Compound & Space group & Case & Method & Result \\
\hline
YCu₄In & F4̄3m & - & LDA & theoretical band gap 0.00 eV \\
LiCuCl₂ & R3̄m & at 12 GPa & r2SCAN & change in volume -15.71 % \\
In3AlO6 & R32 & R3 order with 38% unlike pairs & PBEsol & energy relative to the R3 order with 50% unlike pairs 3.914 meV/atom \\
SrCaRu₂O₆ & I4̄2m & - & HSE06+D3(BJ)-ATM & theoretical band gap 0.00 eV \\
KBiO3 & Pm-3m & on the lattice of KNbO3 & MACE-MPA-0 (machine-learned potential) & shear modulus (Hill average) 89.42 GPa; Young's modulus (Hill average) 233.9 GPa; elastic constant C11 415.7 GPa; elastic constant C12 96.82 GPa; elastic constant C44 59.48 GPa; Poisson's ratio (Hill average) 0.308 \\
Sr₂HfSnO₆ & Fm3̄m & - & MACE-MPA-0 (machine-learned potential) & volume 13.9 Å³/atom \\
Cs₂AgBiBr₆ & P4/mmm & +1.5% uniaxial strain along [100] & PBEsol & lattice constant c 11.37 Å; density 4.862 g/cm³; mean distance to the nearest neighbour 2.978 Å; shortest distance from Ag to its first shell of neighbours 2.795 Å; longest distance from Ag to its first shell of neighbours 2.869 Å; mean transverse strain -0.402 % \\
Hf₂SnO₆ & P3̄m1 & at 10 GPa & PW91 & theoretical band gap 3.08 eV \\